Calculated properties

We ran PET-OMat-S (machine-learned potential) on Li8Ge (space group I4/mmm) and found that its compression modulus is 19 GPa.
When purple plague (AuAl2) (space group Fm-3m) (-2% biaxial strain in the (111) plane) is calculated with MACE-MPA-0 (machine-learned potential), the elastic strain energy is 9.642 meV atom⁻¹ and the average of the two in-plane principal stresses (tension taken as positive) is -4.214 GPa.
We ran PET-OMat-S (machine-learned potential) on tetragonal HfMnIr₂Co₂Ga₂ (space group P4̄m2) and found that its arithmetic mean of the Voigt and Reuss shear moduli is 63.58 GPa, its Hill-averaged Young's modulus is 171.4 GPa, its C11 is 291.8 GPa, its C12 is 90.37 GPa, its C13 is 173.4 GPa and its C33 is 240.3 GPa.
When Cu4Cd3GeBi4 (space group P-43m) is calculated with HSE06 (remark: doubtful: it includes the strain energy of another functional's geometry), the enthalpy of formation is 0.06 eV per atom.
When orthorhombic CBr₂Se₄ (space group Pna2₁) (+1.5% [010] uniaxial strain) is calculated with HSE06+D3, the calculated band gap Eg is 2.48 eV.
We ran HSE06 on monoclinic Al₇N₂P₂As₃ (space group Cm) and found that its crystal density is 3.364 g/cm³, its average nearest-neighbor distance is 2.178 Å, its cell length a is 12.20 Å, its lattice constant b is 3.711 Å, its unit-cell parameter c is 11.01 Å and its β (conventional cell) is 94.18 degrees.
When orthorhombic ordered Rb₀.₈Cs₀.₂I (space group Immm) is calculated with TPSSh, the calculated lowest direct bandgap is 5.027 eV.
We ran r2SCAN+D3(BJ) on trigonal ordered InTe₀.₅Se₀.₅ (space group P3m1) (P3m1 configuration, 17% heteroatomic pairs) and found that its enthalpy of formation is -0.54 eV per atom.
When trigonal BiSF (space group P3m1) is calculated with RPA@r2SCAN, the enthalpy of formation is -1.30 eV per atom.
We ran TASK on orthorhombic scandium oxyfluoride (space group Pmmn) (remark: doubtful) and found that its hole eff. mass (directional harmonic avg.) is 1.333 m0.
We ran PBEsol on Hg4SSeTe2 (space group I-4) (+0.8% biaxial strain in the (100) plane) and found that its elastic strain energy is 0.388 meV atom⁻¹ and its average of the two in-plane principal stresses (tension taken as positive) is 0.295 GPa.
When cubic Na₃VTe₄ (space group P4̄3m) is calculated with HSE06, the enthalpy of formation is -0.66 eV per atom.
When orthorhombic Co₂PtNiSi₄ (space group Amm2) is calculated with PBEsol, the N(E) within ~0.2 eV of EF is 0.422 states/eV per atom, the degree of spin polarisation around EF is -37.06 % and the highest spin magnetic moment among all atomic sites is 0.313 Bohr magnetons.
We ran mBEEF on C15 LaFe₂ (space group Fd3̄m) and found that its enthalpy of formation is 0.12 eV per atom.
When rhombohedral Ni₃Ga₂Se₂ (space group R3̄m) is calculated with r2SCAN, the enthalpy of formation is -0.28 eV per atom.
When tetragonal calcium digermanide (space group P4₂/mnm) is calculated with PET-OMat-S (machine-learned potential), the enthalpy of formation is 0.06 eV per atom.
When NaCl-type chromium monocarbide (-2% (001) biaxial strain) is calculated with LDA (remark: doubtful), the highest spin magnetic moment among all atomic sites is 0.001 Bohr magnetons.
When tetragonal MgCdY₆Zn₄ (space group P4/mmm) is calculated with PBEsol, the volume per atom is 23.2 Å³/atom.
We ran rev-vdW-DF2 on tetragonal Y₂Sc₂O (space group P4/mmm) (at a pressure of 8 GPa) and found that its volume per atom is 19.3 Å³/atom.
When EuCo4As3 (space group P4/mmm) is calculated with PBEsol+SOC, the N(E) within ~0.2 eV of EF is 0.752 states/eV per atom, the highest spin magnetic moment among all atomic sites is 6.466 Bohr magnetons and the highest atom-resolved orbital moment mL in absolute value is 0.315 Bohr magnetons.
We ran SevenNet-l3i5 (machine-learned potential) on RuGe3O8 (space group Immm) and found that its enthalpy of formation is -1.40 eV per atom.
We ran LDA on tetragonal ordered In₀.₆Ga₀.₄N (space group I4̄m2) (remark: doubtful: it includes the strain energy of another functional's geometry) and found that its enthalpy of formation is -0.38 eV per atom.
When CdI2-type nickel dioxide is calculated with optB88-vdW (remark: doubtful: it relaxed to a cell whose proportions differ from the given one's by over 8%), the hole eff. mass (directional harmonic avg.) is 3.340 m0.
When Cd3S2Te (space group Cc) is calculated with B1WC, the calculated band gap Eg is 1.60 eV.
We ran LDA on VGaO3 (space group P63/mmc) and found that its magnetic moment per atom is 0.40 μB per atom.
When cubic neptunium dihydride (space group Fm3̄m) (under biaxial strain of +2.4% in the (001) plane, other dimensions fixed) is calculated with MACE-MPA-0 (machine-learned potential) (remark: not the ground state), the elastic strain energy is 5.389 meV atom⁻¹ and the average of the two in-plane principal stresses (tension taken as positive) is 2.955 GPa.
When monoclinic Ta₃PdSi₃ (space group C2/m) (at the lattice parameters of Zr₃PdSi₃) is calculated with r2SCAN (remark: doubtful: the average over energy may be far from the value at the Fermi level itself, and can even change the other way), the N(E) within ~0.4 eV of EF is 0.468 states/eV per atom.
When tetragonal Ni₅Co₂Sn (space group I4/mmm) (at a pressure of 10 GPa) is calculated with SCAN+rVV10, the magnetic moment per atom is 0.73 μB per atom.
We ran EV93 on monoclinic strontium aluminate (space group P2₁/m) (remark: doubtful) and found that its hole eff. mass (directional harmonic avg.) is 1.105 m0.
When hexagonal Nb₂PbC (space group P6₃/mmc) is calculated with PET-OMAD-S (machine-learned potential), the arithmetic mean of the Voigt and Reuss shear moduli is 65.94 GPa, the Hill-averaged Young's modulus is 171.4 GPa, the C11 is 243.7 GPa, the C12 is 85.27 GPa, the C13 is 108.8 GPa and the C33 is 192.9 GPa.
When monoclinic ordered Sn₀.₅Ge₀.₅S₀.₅Se₀.₅ (space group Pm) (strained +1.5% in shear between [100] and [001]) is calculated with HSE06, the calculated band gap Eg is 0.68 eV.
We ran HSE06 on trigonal GaAlNSb (space group P3m1) (remark: doubtful: it includes the strain energy of another functional's geometry) and found that its enthalpy of formation is 0.06 eV per atom.